DFT results

| crystal | system | theory | computed electronic band gap [eV] |
|---|---|---|---|
| Sb$_2$SeTe$_2$ | 2D slab, parallel-stacked bilayer, Se on top of Sb | PBE+D3 | 0.5 |
| WS$_2$ | 2D slab | LDA | 2.0 |